{"formula": "Zr2PdAl3", "sg": "P63/mmc", "xc": "PBEsol", "V/N [Å^3/atom]": 17.0}
{"formula": "Y2Zn6Ge3", "sg": "P-62m", "xc": "PET-MAD-S 1.6 (machine-learned potential)", "G_VRH [GPa]": 40.65, "VRH Young's modulus [GPa]": 105.4, "C11 [GPa]": 143.8, "C12 [GPa]": 66.11, "C13 [GPa]": 50.61, "C33 [GPa]": 153.7}
{"formula": "VFePt2", "sg": "Pmmn", "case": "(100) face, thickness t = 6.4 Å", "xc": "PBEsol", "remark": "doubtful", "γ_surf [J/m²]": 2.31}
{"formula": "D019 PuGa3", "case": "point defect Pb_Ga, substituted fraction x = 1/18", "xc": "LDA", "remark": "not the ground state; doubtful: it includes the strain energy of another functional's geometry", "substitutional energy [eV]": 0.86}
{"formula": "MgZr3Ti2", "sg": "P4/mmm", "case": "point defect Mn_Mg, substituted fraction x = 1/4", "xc": "r2SCAN", "density of electronic states g(E) within roughly 0.4 eV on either side of the Fermi level [states/eV per atom]": 1.129, "spin polarisation in the vicinity of the Fermi level [%]": -1.39, "cell spin magnetic moment [μ_B]": 4.239, "max. atomic spin moment ms [μ_B]": 4.364}
{"formula": "GeSi8C3", "sg": "Pmm2", "case": "neutral point defect Ge_C (next to 1 C), supercell of 24 atoms", "xc": "r2SCAN", "density of electronic states g(E) within roughly 0.4 eV on either side of the Fermi level [states/eV per atom]": 0.072}
{"formula": "SrCaRuCuO6", "sg": "R3", "xc": "WC", "magnetization M [μB/atom]": 0.10}
{"formula": "Y4CSeS2", "sg": "P2/m", "xc": "optPBE-vdW", "density of electronic states g(E) within roughly 0.4 eV on either side of the Fermi level [states/eV per atom]": 0.294}
{"formula": "NdTlSe2", "sg": "R-3m", "xc": "MS0", "remark": "not the ground state; doubtful: the cell isn't fully relaxed", "V/N [Å^3/atom]": 30.9}
{"formula": "Ru2Co", "sg": "P-3m1", "case": "(0001) face, thickness t = 18.9 Å", "xc": "PBEsol", "density of electronic states g(E) within roughly 0.2 eV on either side of the Fermi level [states/eV per atom]": 1.508, "spin polarisation in the vicinity of the Fermi level [%]": -2.38, "max. atomic spin moment ms [μ_B]": 1.010}
{"formula": "Mg2Pb2TeSSe2", "sg": "P-1", "xc": "HSE06", "computed energy band gap [eV]": 1.41}
{"formula": "MgMn2F6", "sg": "R-3", "case": "(10-11) face, thickness t = 9.2 Å", "xc": "HSE06", "computed energy band gap [eV]": 5.01}
{"formula": "PbCrO4", "sg": "I4_1/a", "xc": "PET-MAD-S 1.6 (machine-learned potential)", "C11 [GPa]": 98.26, "C12 [GPa]": 62.53, "C13 [GPa]": 48.46, "C33 [GPa]": 96.80, "C44 [GPa]": 24.95, "maximum zone-centre phonon frequency ω_max of the modelled cell [cm⁻¹]": 848.9}
{"formula": "Zr3C2", "sg": "R-3m", "case": "(11-20) face, thickness t = 9.9 Å", "xc": "LDA", "remark": "doubtful: it includes the strain energy of another functional's geometry", "γ_surf [J/m²]": 2.81}
{"formula": "WCo5", "sg": "P-62m", "case": "(10-10) face, thickness t = 7.5 Å", "xc": "EAM (force field)", "γ_surf [J/m²]": 2.06}
{"formula": "Mg3SnSe4", "sg": "I-42m", "case": "(100) surface, 15.4 Å film", "xc": "r2SCAN+D3(BJ)", "CBM depth below vacuum [eV]": 5.45}
{"formula": "SrPt2Zn3", "sg": "P6/mmm", "case": "point defect Zr_Sr, substituted fraction x = 1/6", "xc": "r2SCAN+D3(BJ)", "density of electronic states g(E) within roughly 0.4 eV on either side of the Fermi level [states/eV per atom]": 0.367}
{"formula": "Co2AlSi2", "sg": "P-3m1", "case": "In substituting for Co, 1 in 12", "xc": "optB88-vdW", "density of electronic states g(E) within roughly 0.4 eV on either side of the Fermi level [states/eV per atom]": 0.262}
{"formula": "SrInP", "sg": "P4/nmm", "xc": "PET-OMat-S (machine-learned potential)", "G_VRH [GPa]": 22.10, "VRH Young's modulus [GPa]": 54.70, "C11 [GPa]": 61.60, "C12 [GPa]": 33.50, "C13 [GPa]": 10.47, "C33 [GPa]": 80.98}
{"formula": "ScIrO4", "sg": "P2_1/c", "case": "(010) face, thickness t = 7.6 Å", "xc": "HISS+SOC", "remark": "doubtful: it includes the strain energy of another functional's geometry", "γ_surf [J/m²]": 1.79}
{"formula": "Zr6N5O", "sg": "C2/m", "case": "(010) face, thickness t = 9.7 Å", "xc": "BLYP", "workfunction [eV]": 2.60}
{"formula": "Ti4GaSiC2", "sg": "P-6m2", "case": "neutral point defect Si_C, 32 atoms per supercell, pure elements as reference", "xc": "PBEsol", "E_f [eV]": 3.85}
{"formula": "Ca6La3Al2GaN3", "sg": "C2/m", "xc": "r2SCAN", "V/N [Å^3/atom]": 24.3}
{"formula": "Ag3Cu2Al2", "sg": "R3m", "case": "point defect Rh_Cu (next to 6 Ag and 6 Cu), substituted fraction x = 1/8", "xc": "rev-vdW-DF2", "remark": "doubtful: it includes the strain energy of another functional's geometry", "substitutional energy [eV]": 0.19}